First-principles data

amorphous HfO2 surface at a coverage of 6.7 F atoms per nm², surface Hf atom (bonded to 3 O and 3 F, and to O of the adsorbate; 2.7 Å below the adsorbate-free surface's top heavy atom) beside intact adsorbed iPrOH, 0.84 nm⁻² coverage
functional: r²SCAN ΔSCF on r²SCAN+rVV10 geometries
remark: its lab check passed, but had no case like this; one small patch, and a learned potential made the glass; the surface is metastable, as it has a lower form; its calibration, in a metal, may not carry over; a bond of the surface opens; less sure for a transition metal in a compound
BE(Hf 4f7/2) relative to E_vac of the surface prior to adsorption (single-line experimental calibration): 22.53 eV